{"compound": "InSb2Te4", "space_group": "No. 166", "method": "r²SCAN+rVV10", "volumetric mass density [g/cm³]": 6.46, "energy above the lowest-energy combination of other phases [meV/atom]": 38, "cohesive energy per atom [eV per atom]": 2.77, "DOS(E_F) [per eV per atom]": 0.45}
{"compound": "ScHf3N", "space_group": "No. 31", "method": "DFT (r2SCAN)", "volumetric mass density [g/cm³]": 10.57, "energy above the lowest-energy combination of other phases [meV/atom]": 73, "cohesive energy per atom [eV per atom]": 6.39, "DOS(E_F) [per eV per atom]": 0.68}
{"compound": "Na12LiIn6", "space_group": "R-3", "method": "r²SCAN+rVV10", "volumetric mass density [g/cm³]": 3.05, "energy above the lowest-energy combination of other phases [meV/atom]": 20, "cohesive energy per atom [eV per atom]": 1.79, "DOS(E_F) [per eV per atom]": 0.44}
{"compound": "Na3MoO4", "space_group": "No. 31", "method": "r²SCAN+U+rVV10", "volumetric mass density [g/cm³]": 3.39, "energy above the lowest-energy combination of other phases [meV/atom]": 72}